Simulation summary

TaRbO$_3$ (space group No. 65) by B3LYP → calculated band gap 3.95 eV
ZrScFePd (space group I4/mmm) by hybrid DFT (HSE06) → net moment 0.44 μB/atom
Y2S3 (space group C2/c) by DFT (r2SCAN) → calculated band gap 2.19 eV; vs experimental value: Y2S3 (monoclinic, P21/m): band gap 2.58 eV
PdCaH$_2$ (space group No. 166) by rSCAN → calculated smallest direct gap 0.688 eV
CsRbK2Au2Bi2 (space group Pm) by HSEsol → calculated band gap 1.14 eV
FrPtF6 (space group R-3m), +1% biaxial strain in the (0001) plane by HSE03 (remark: doubtful: the run may have ended in a false, metastable or unconverged electronic or spin state) → volume 20.8 Å³/atom
AgAu (space group No. 51) by DFT (r2SCAN) → phonon-limited resistivity at 300 K 3.1 μΩ cm
Sc$_4$CN (space group No. 10) by DFT (PBEsol) → volume 16.6 Å³/atom
In$_2$YBa (space group No. 123) by hybrid DFT (HSE06) → elastic constant C13 28.24 GPa, elastic constant C33 63.53 GPa, elastic constant C44 32.36 GPa, Poisson's ratio (Hill average) 0.264
Sn$_5$Si$_3$ (space group No. 38) by TASK → calculated band gap 0.22 eV
CdPt$_2$B (space group No. 164) by DFT (PBEsol) → energy of formation -0.18 eV/atom
SnCd$_2$Cs$_2$Te$_4$ (space group No. 12) by DFT (r2SCAN) → volume 38.9 Å³/atom